{"compound": "hexagonal Hf₂Zr₃VN₆", "space_group": "No. 189", "method": "DFT (PBEsol)", "transverse elastic wave velocity in the polycrystal [km s⁻¹]": 4.005, "θD from elastic constants [K]": 593.4}
{"compound": "orthorhombic YAt₃", "space_group": "No. 63", "method": "r2SCAN+D3(BJ)", "me* [m₀]": 0.57}
{"compound": "tetragonal Cd₃Be₂SeTe₄", "space_group": "No. 119", "method": "PET-OMat-S+D3(BJ) (machine-learned potential)", "minimum optical phonon frequency ω_min at the Γ point (imaginary modes negative) [cm⁻¹]": 19.36}
{"compound": "monoclinic Ag₂TlInI₄", "space_group": "No. 10", "method": "r2SCAN+rVV10", "heat of formation [eV atom⁻¹]": -0.61}
{"compound": "Ba2SrWO6", "space_group": "Fm-3m", "method": "r2SCAN+D3(BJ)-ATM", "εs": 80.1}
{"compound": "cubic YZrF₆", "space_group": "No. 225", "system": "uniaxial strain ∥ [110]: +0.5%", "method": "DFT (PBEsol)", "minimum optical phonon frequency ω_min at the Γ point (imaginary modes negative) [cm⁻¹]": 58.68}
{"compound": "orthorhombic B₄P₂AsSb", "space_group": "No. 25", "system": "pressurized to 5 GPa", "method": "PET-OMAD-S (machine-learned potential)", "volume [A^3/atom]": 13.0}
{"compound": "cubic Er₃InO", "space_group": "No. 221", "method": "hybrid DFT (HSE06)", "magnetization M [μB per atom]": 1.91}
{"compound": "In2O3", "space_group": "P31c", "method": "DFT (r2SCAN)", "calculated minimum direct energy gap [eV]": 0.341, "measured": "In2O3 (Ia-3): band gap 2.7 eV"}
{"compound": "monoclinic Ba₄Mg₂BiAsSb₂", "space_group": "No. 6", "method": "hybrid DFT (HSE06)", "calculated minimum direct energy gap [eV]": 1.205}
{"compound": "cubic ordered Na₂Se₀.₇₅S₀.₂₅", "space_group": "No. 221", "method": "DFT (PBEsol)", "εs": 7.1}
{"compound": "monoclinic ordered AuIn₀.₅Al₀.₅SSe", "space_group": "No. 5", "method": "hybrid DFT (HSE06)", "⟨dNN⟩ (Au site, 4-fold coordination) [Å]": 2.813}